Calculated properties

DFT-PBEsol run on tetragonal YScSb in #129 finished: electrical resistivity at 300 K = 43 uOhm cm
DFT-PBEsol run on tetragonal NbTa2Mo5 in #139 finished: electrical resistivity at 300 K = 4 uOhm cm
DFT-r2SCAN run on tetragonal Co2HfSi2 in #139, +3% biaxial strain in the (100) plane, other dimensions held finished: electrical resistivity at 300 K = 16 uOhm cm
DFT-r2SCAN run on orthorhombic TaMo3 in #63 finished: electrical resistivity at 300 K = 5 uOhm cm
DFT-r2SCAN run on hexagonal IrAl6Si2 in #189 finished: electrical resistivity at 300 K = 14 uOhm cm
DFT-PBEsol run on PdNiSi2 in Pmn21 finished: electrical resistivity at 300 K = 13 uOhm cm
DFT-PBEsol run on hexagonal Au2B in #194 finished: electrical resistivity at 300 K = 14 uOhm cm
DFT-r2SCAN run on TaTi4C5 in I4/m finished: electrical resistivity at 300 K = 14 uOhm cm
DFT-PBEsol run on trigonal Ga2Al2N3P in #156, +2.4% uniaxial strain along [1-100] (remark: doubtful) finished: electrical resistivity at 300 K = 33 uOhm cm
DFT-PBEsol run on tetragonal Ti5Re3 in #123 finished: electrical resistivity at 300 K = 44 uOhm cm
DFT-PBEsol run on hexagonal Lu4SnN2S in #187, on the lattice of Sc4SnN2S finished: electrical resistivity at 300 K = 13 uOhm cm
DFT-PBEsol run on monoclinic ZrWVN2 in #9 finished: electrical resistivity at 300 K = 50 uOhm cm
DFT-PBEsol run on MgHf2C in P63/mmc finished: electrical resistivity at 300 K = 26 uOhm cm
DFT-PBEsol run on HfIr2Ga in I4/mmm finished: electrical resistivity at 300 K = 9 uOhm cm
DFT-PBEsol run on Pd3Rh in Pm-3m, on the lattice of Pd3Ag finished: electrical resistivity at 300 K = 9 uOhm cm
DFT-r2SCAN run on Sc2AgGa3 in P3m1 finished: electrical resistivity at 300 K = 29 uOhm cm